formula; symmetry; case; theory; remark; result
Cs4KLiFe2F12; R-3m; Ti substituting for Fe, 1 in 4; r²SCAN; doubtful: the moment doesn't fit the electron count, so bands are partly filled on this k-mesh; "total magnetic moment per cell 14.96 μB; largest local magnetic moment (spin contribution) 4.115 μB"
cubic NaCaCoH6; F-43m, no. 216; (110) face, film 9.8 angstroms in thickness; HSE; -; ionization potential (IP) 6.45 eV
rhombohedral TiCl2 (titanium(II) chloride); R3m, no. 160; free-standing 2D crystal, 1 layer thick; PBEsol+DMFT; -; "long-time d-shell moment in the paramagnet (maximum over sites) 0.057 μB; max. d-shell μ_inst 1.554 μB"
Ca2AgO6At; R3; Se substituting for At, 1 in 4; HSE; doubtful: it includes the strain energy of another functional's geometry; substitution energy E_sub 0.17 eV
monoclinic Rb2SrZn2Se3S; Cm, no. 8; -; GGA-PBEsol; -; cell volume per atom 28.2 Å^3/atom
tetragonal ordered In0.5Al0.5Se; I4/mcm, no. 140; (100) face, film 4.1 angstroms in thickness; SG4; -; conduction band minimum below the vacuum level 5.07 eV
tetragonal In5PAs2Sb2; I-4m2, no. 119; -; PET-OMat-S (machine-learned potential); -; K_0 44 GPa
tetragonal Ti3MoCo2; P4/mmm, no. 123; (101) face, film 8.6 angstroms in thickness; HSE; -; calculated bandgap 0.00 eV